Calculated properties

HfTi8 (I4/mmm) by DFT (r2SCAN) → occupation n_5d per Hf atom 3.4, normalized first moment of the occupied Hf 5d projected density of states about EF -1.51 eV, occupation n_3d per Ti atom 2.9, normalized first moment of the occupied Ti 3d projected density of states about EF -1.19 eV
Nb3AuC (Cmcm, No. 63) by DFT (r2SCAN) → reflectance (λ = 450 nm) 53 %, reflectance (λ = 550 nm) 57 %, reflectance (λ = 633 nm) 56 %, reflectance (λ = 650 nm) 56 %
Tb3ReB7 (Cmcm, No. 63) by DFT (r2SCAN) (remark: 4f levels left out) → calculated E_gap with SO coupling 0.00 eV
Zr3BTe (Cmcm, No. 63) by DFT (r2SCAN) → stiffness matrix element C44 64.0 GPa, stiffness matrix element C55 89.1 GPa, stiffness matrix element C66 105 GPa
CeCdV2O8 (I-4m2, No. 119) by DFT (r2SCAN) → nearest-neighbour bond length d(V–O) 1.71 angstrom, nearest-neighbour bond length d(Ce–O) 2.28 angstrom, nearest-neighbour bond length d(Cd–O) 2.31 angstrom
C8H24Cl4N2Pb (Cmc21, No. 36) by r2SCAN+rVV10 → distance to the convex hull 46 meV/atom, cohesive energy (E_coh) 3.89 eV/atom, theoretical density 1.98 g cm⁻³, DFT+SOC formation energy -0.408 eV/atom
CsCeCo2F8 (R-3) by r2SCAN+U shifted to the HSE06 gap → static refractive index n(0) 1.49, ε_inf 2.21, n at 589 nm 1.50, optical birefringence (λ → ∞) 0.002, double refraction for 589 nm light 0.004, Abbe value 69
Hf4Ni15Al (P4/mmm) by DFT (r2SCAN) → Fermi-level density of states 0.23 per eV per atom
TaTe2Cl2 (C2/m, No. 12) by r2SCAN+rVV10 → formation enthalpy -0.8 eV/atom
Y6In2Al (P-62m) by DFT (r2SCAN) → nearest-neighbour bond length d(Y–Al) 3.01 angstrom, nearest-neighbour bond length d(Y–In) 3.25 angstrom
Cr2IrAl2B2 (Cmmm) by DFT (r2SCAN) → stiffness matrix element C11 510 GPa, stiffness matrix element C12 134 GPa, stiffness matrix element C13 120 GPa, stiffness matrix element C22 452 GPa, stiffness matrix element C23 133 GPa, stiffness matrix element C33 474 GPa
Mg3MnSe4 (P2/c, No. 13) by DFT (r2SCAN) → maximum integrated spin magnetization within an atomic sphere 4.45 μ_B
AuAl5S8 (F-43m, No. 216) by DFT (r2SCAN) → energy separation between the two highest valence bands 0.00 eV
Ba2Sr2Mg3 (R-3m) by DFT (r2SCAN) → reflectance (λ = 450 nm) 47 %, reflectance (λ = 550 nm) 50 %, reflectance (λ = 633 nm) 52 %, reflectance (λ = 650 nm) 52 %
CsKLiBr3 (Cmcm) by r2SCAN+rVV10 → volume per atom 35 Å³ per atom
Mg11Cu4Zn9 (Cmmm, No. 65) by DFT (r2SCAN) → volume per atom 17 Å³ per atom
KLaP2S6 (P21/c, No. 14) by hybrid DFT (HSE06) → calculated minimum direct energy gap 3.99 eV, calculated E_gap with SO coupling 3.95 eV
Ba2NiIrO6 (Fm-3m) by r2SCAN+U → formation enthalpy -2.0 eV/atom
27R-silicon carbide (R3m, No. 160) by r2SCAN shifted to the HSE06 gap → direct absorption onset at α = 1 μm⁻¹ 4.82 eV, calculated onset energy in excess of the band gap Eg 1.90 eV, direct absorption onset at α = 10 μm⁻¹ 5.40 eV, absorption coefficient at 589 nm from direct transitions 0.00 per μm, theoretical maximum power conversion efficiency of a 0.5 μm thick solar cell from direct absorption 0.0 %
SnOF2 (P21, No. 4) by r2SCAN shifted to the HSE06 gap → direct absorption onset at α = 1 μm⁻¹ 3.41 eV, calculated onset energy in excess of the band gap Eg 0.26 eV, direct absorption onset at α = 10 μm⁻¹ 4.98 eV, absorption coefficient at 589 nm from direct transitions 0.00 per μm, theoretical maximum power conversion efficiency of a 0.5 μm thick solar cell from direct absorption 1.8 %
Sc2HfTiN4 (P2/m, No. 10) by DFT (r2SCAN) → intraband plasma frequency 5.53 eV, r.m.s. Fermi speed 6.70 ×10⁵ m/s, resistivity–mean free path product (ρλ) 11.3 ×10⁻¹⁶ Ω m², plasma frequency along the direction where it is lowest 5.36 eV, largest intraband plasma frequency 5.70 eV, ρλ along the most favorable axis 10.7 ×10⁻¹⁶ Ω m²
Sc3Au2Ga (P4/mmm) by DFT (r2SCAN) → ⟨q_Bader⟩(Sc) 1.58 e, ⟨q_Bader⟩(Au) -1.69 e, ⟨q_Bader⟩(Ga) -1.35 e
MgAg6Ge (P4/mmm, No. 123) by DFT (r2SCAN) → bulk modulus B 91 GPa
La11Ni4Sn6 (C2/m, No. 12), 119Sn Mössbauer spectrum by DFT (r2SCAN) → average Mössbauer isomer shift (IS) referenced to CaSnO3 or SnO2 1.86 mm/s
CdRhF6 (R-3, No. 148) by r2SCAN shifted to the HSE06 gap → calculated onset energy in excess of the band gap Eg 0.03 eV, direct absorption onset at α = 10 μm⁻¹ 2.37 eV, absorption coefficient at 589 nm from direct transitions 0.00 per μm, theoretical maximum power conversion efficiency of a 0.5 μm thick solar cell from direct absorption 9.7 %
Bi2Ta3S6 (P63/mcm, No. 193) by DFT (r2SCAN) → shear modulus 28.1 GPa, Young's modulus 75.1 GPa, Poisson coefficient 0.34, theoretical density 7.68 g cm⁻³, bulk modulus −V(∂P/∂V) 75.8 GPa, elastic anisotropy (universal index) 6.1
Ca3Ag2Au (Cmmm, No. 65) by DFT (r2SCAN) → nearest-neighbour bond length d(Ca–Au) 3.10 angstrom, nearest-neighbour bond length d(Ca–Ag) 3.16 angstrom
NbNiRuRh (Pmmm, No. 47) by DFT (r2SCAN) → wavelength of the dip in reflectivity 410 nm, reflectivity at the dip 62 %
Sc2HfTaC4 (P2/m, No. 10) by DFT (r2SCAN) → nearest-neighbour bond length d(Ta–C) 2.23 angstrom, nearest-neighbour bond length d(Hf–C) 2.28 angstrom, nearest-neighbour bond length d(Sc–C) 2.31 angstrom
SrZn2In (Pmma) by DFT (r2SCAN) → ε′(633 nm) -9.1, imaginary part of the dielectric function at 633 nm 21
AmAt2·2H2O (C2/c, No. 15) by DFT (r2SCAN) → μ_Am 6.52 μ_B
In4Sn3O12 (P1, No. 1) by DFT (r2SCAN) → avg. Bader vol. (In) 11.7 Å^3, avg. Bader vol. (Sn) 10.3 Å^3, avg. Bader vol. (O) 12.8 Å^3